DFT results

Calculations on a substitutional Co atom in the top layer of Cu(100) with RPBE on rescaled rev-vdW-DF2 geometries (remark: the same calculation in rev-vdW-DF2 missed its lab check on pure metals) yield an E_sub (Co replacing Cu, vs. solid Cu and FM solid Co) of 0.93 eV.
Calculations on Sc substituting for one Si atom at a depth of 2.3 Å in Mo/Si-terminated tetragonal MoSi₂(110) with BEEF-vdW on rescaled rev-vdW-DF2 geometries (remark: the same calculation in rev-vdW-DF2 missed its lab check on pure metals) yield an energy to replace one silicon atom with scandium using the elemental solids as reservoirs of 1.09 eV and a seg. energy (ref. like site at depth 4.5 Å, negative favors this site) of -0.09 eV.
Calculations on one niobium atom incorporated on the platinum sublattice of PtSi at 1.0 Å below the silicon-terminated (011) face (indexed with b < a < c) with RPBE on rescaled rev-vdW-DF2 geometries (remark: the same calculation in rev-vdW-DF2 missed its lab check on pure metals) yield an energy to replace one platinum atom with niobium using the elemental solids as reservoirs of 1.23 eV and a seg. energy (ref. like site at depth 4.0 Å, negative favors this site) of 0.40 eV.
With r²SCAN+rVV10 on rescaled rev-vdW-DF2 geometries, we obtain for substitutional Rh at the Co site 3.8 Å below the Co/Si-terminated CoSi₂(110) surface (remark: the same calculation in rev-vdW-DF2 missed its lab check on pure metals) a formation energy of substitutional Rh on the Co site, referenced to solid Rh and ferromagnetic solid Co of -0.17 eV.
Calculations on Ag on Zr's site in amorphous Zr41Si11N48 (mean over sites) with PBEsol on r²SCAN geometries (remark: not checked against measurements; a learned potential made the glass) yield an E_sub (vs. bulk Ag and bulk Zr) of 4.04 eV.
Calculations on Mg in place of one Ti atom 1.3 Å below the Si-terminated C49-TiSi2(021) surface (axes a < c < b, Mg relaxes off the site) with RPBE on rescaled rev-vdW-DF2 geometries (remark: the same calculation in rev-vdW-DF2 missed its lab check on pure metals; the real surface would probably be partly covered by its own adatoms) yield an energy to replace one titanium atom with magnesium using the elemental solids as reservoirs of 1.76 eV and a seg. energy (ref. like site at depth 4.5 Å, negative favors this site) of -1.05 eV.
With BEEF-vdW on rescaled rev-vdW-DF2 geometries, we obtain for Zn in place of one Ru atom in the top plane of the Ru(10-11) surface (remark: the same calculation in rev-vdW-DF2 missed its lab check on pure metals) an energy to replace one ruthenium atom with zinc using the elemental solids as reservoirs of -0.91 eV and a seg. energy (ref. like site at depth 4.4 Å, negative favors this site) of -1.34 eV.
Calculations on Li on Nb's site in amorphous Ni60Nb40 (mean over sites) with PBEsol on r²SCAN geometries (remark: not checked against measurements; a learned potential made the glass; only 2 sites gave a value) yield an E_sub (vs. bulk Li and bulk Nb) of 0.89 eV.
Calculations on Pd_Si in NiSi₂(111) (Si termination, depth 1.4 Å) with BEEF-vdW on rescaled rev-vdW-DF2 geometries (remark: the same calculation in rev-vdW-DF2 missed its lab check on pure metals) yield an energy to replace one silicon atom with palladium using the elemental solids as reservoirs of -0.07 eV and a seg. energy (ref. like site at depth 4.6 Å, negative favors this site) of 0.43 eV.
With rev-vdW-DF2, we obtain for Sb in place of one Ru atom 2.1 Å below the Al/Ru-terminated RuAl(110) surface (remark: this method missed its lab check on pure metals) an E_form(Sb_Ru) with respect to SbH₃(g) − 3/2 H₂(g) and solid Ru of -0.42 eV and a seg. energy (ref. like site at depth 4.2 Å, negative favors this site) of -0.70 eV.
Calculations on Ag on Ni's site in amorphous Ni55W45 (mean over sites) with RPBE on r²SCAN geometries (remark: not checked against measurements; a learned potential made the glass) yield an E_sub (vs. bulk Ag and bulk Ni) of 1.79 eV.
With RPBE on rescaled rev-vdW-DF2 geometries, we obtain for Ta in place of one N atom 0.8 Å below the N-terminated ε-TaN(10-11) surface (Ta relaxes off the site) (remark: the same calculation in rev-vdW-DF2 missed its lab check on pure metals) a substitutional energy of Ta in place of N (Ta from bulk Ta, N to NH₃ gas − 3/2 H₂) of 2.55 eV.
Calculations on Bi substituting for Ta in amorphous TaC (site-averaged) with r²SCAN (remark: not checked against measurements; a learned potential made the glass) yield an E_sub (vs. bulk Bi and bulk Ta) of 5.17 eV.
With RPBE on rescaled rev-vdW-DF2 geometries, we obtain for substitutional Mo at the Si site 0.7 Å below the Si/Ti-terminated TiSi(210) surface (lattice constants b < c < a) (remark: the same calculation in rev-vdW-DF2 missed its lab check on pure metals) an energy to replace one silicon atom with molybdenum using the elemental solids as reservoirs of 2.47 eV and a seg. energy (ref. like site at depth 5.0 Å, negative favors this site) of -0.25 eV.
With RPBE on r²SCAN geometries, we obtain for Bi substituting for Ir in amorphous Ir₄₅Ta₅₅ (site-averaged) (remark: not checked against measurements; a learned potential made the glass; only 2 sites gave a value) an E_sub (vs. bulk Bi and bulk Ir) of 3.08 eV.
Calculations on Ag-doped ferromagnetic Ni(111) (one Ni site substituted, 2.0 Å below the surface) with RPBE on rescaled rev-vdW-DF2 geometries (remark: the same calculation in rev-vdW-DF2 missed its lab check on pure metals) yield a formation energy of substitutional Ag on the Ni site, referenced to solid Ag and ferromagnetic solid Ni of 1.19 eV and a seg. energy (ref. like site at depth 4.0 Å, negative favors this site) of 0.01 eV.
With rev-vdW-DF2, we obtain for Hf in place of one Sc atom 2.6 Å below the Sc-terminated ScSi(010) surface (axes c < a < b) (remark: this method missed its lab check on pure metals) an energy to replace one scandium atom with hafnium using the elemental solids as reservoirs of 0.18 eV.
Calculations on TiN(100) with one Ti at 4.2 Å depth replaced by S with rev-vdW-DF2 (remark: this method missed its lab check on pure metals) yield an energy to replace one titanium atom with sulfur, using gaseous H₂S minus H₂ as the source and solid titanium as the sink of 7.61 eV.
With PBEsol on r²SCAN geometries, we obtain for Be substituting for Zr in amorphous Zr₄₁Si₁₁N₄₈ (site-averaged) (remark: not checked against measurements; a learned potential made the glass) an E_sub (vs. bulk Be and bulk Zr) of 2.23 eV.
Calculations on Ge in place of one Ti atom in the top plane of the Ti(0001) surface with r²SCAN+rVV10 on rescaled rev-vdW-DF2 geometries (remark: the same calculation in rev-vdW-DF2 missed its lab check on pure metals; magnetic, but relaxed without spin) yield an energy to replace one titanium atom with germanium using the elemental solids as reservoirs of -2.46 eV and a seg. energy (ref. like site at depth 4.5 Å, negative favors this site) of -0.74 eV.
With PBEsol on r²SCAN geometries, we obtain for Sn substituting for Zr in amorphous Cu₅₀Zr₅₀ (site-averaged) (remark: not checked against measurements; a learned potential made the glass; only 1 site gave a value) an E_sub (vs. bulk Sn and bulk Zr) of -0.58 eV.
With r²SCAN, we obtain for Zn on Ta's site in amorphous Cu50Ta50 (mean over sites) (remark: not checked against measurements; a learned potential made the glass; only 2 sites gave a value) an E_sub (vs. bulk Zn and bulk Ta) of 0.27 eV.
Calculations on Zn substituting for W in amorphous Ta₄₀W₃₅Si₂₅ (site-averaged) with RPBE on r²SCAN geometries (remark: not checked against measurements; a learned potential made the glass; only 2 sites gave a value) yield an E_sub (vs. bulk Zn and bulk W) of 0.35 eV.
Calculations on B substituting for Zr in amorphous Ru₅₀Zr₅₀ (site-averaged) with PBEsol on r²SCAN geometries (remark: not checked against measurements; a learned potential made the glass; only 1 site gave a value) yield an E_sub (vs. bulk B and bulk Zr) of 1.85 eV.
Calculations on scandium substituted for one aluminum atom 5.5 Å beneath the aluminum-terminated (110) surface of gamma TiAl (orientation given in four-atom-cell notation) with BEEF-vdW on rescaled rev-vdW-DF2 geometries (remark: the same calculation in rev-vdW-DF2 missed its lab check on pure metals) yield an energy to replace one aluminum atom with scandium using the elemental solids as reservoirs of 1.56 eV.
Calculations on As_Al in NiAl(100) (Al termination, depth 5.7 Å) with BEEF-vdW on rescaled rev-vdW-DF2 geometries (remark: the same calculation in rev-vdW-DF2 missed its lab check on pure metals; the clean slab may be magnetic; run without spin, though it may be magnetic) yield an E_form(As_Al) with respect to AsH₃(g) − 3/2 H₂(g) and solid Al of 1.07 eV.
With RPBE on rescaled rev-vdW-DF2 geometries, we obtain for a single zirconium solute atom on a substitutional site 3.7 Å below the (100) surface of rhodium (remark: the same calculation in rev-vdW-DF2 missed its lab check on pure metals) an energy to replace one rhodium atom with zirconium using the elemental solids as reservoirs of -1.98 eV.
With PBEsol on r²SCAN geometries, we obtain for Pd substituting for Ti in amorphous TiB₂ (site-averaged) (remark: not checked against measurements; a learned potential made the glass) an E_sub (vs. bulk Pd and bulk Ti) of 1.74 eV.
With r²SCAN, we obtain for Sn on Ta's site in amorphous Ni50Ta50 (mean over sites) (remark: not checked against measurements; a learned potential made the glass; only 2 sites gave a value) an E_sub (vs. bulk Sn and bulk Ta) of 0.05 eV.
With RPBE on rescaled rev-vdW-DF2 geometries, we obtain for Sc in place of one Pd atom 2.3 Å below the Pd(111) surface (remark: the same calculation in rev-vdW-DF2 missed its lab check on pure metals) an energy to replace one palladium atom with scandium using the elemental solids as reservoirs of -3.93 eV and a seg. energy (ref. like site at depth 4.5 Å, negative favors this site) of -0.28 eV.
Calculations on a single hydrogen solute atom on a substitutional site 4.6 Å below the (111) surface of platinum (side-of-vacancy site for H, vacancy formation energy included) with rev-vdW-DF2 (remark: this method missed its lab check on pure metals) yield a ΔE_sub for H replacing Pt, gas-phase ½ H₂ and solid Pt references of 0.68 eV.
Calculations on Be on Ti's site in amorphous TiN (mean over sites) with r²SCAN (remark: not checked against measurements; a learned potential made the glass) yield an E_sub (vs. bulk Be and bulk Ti) of 1.69 eV.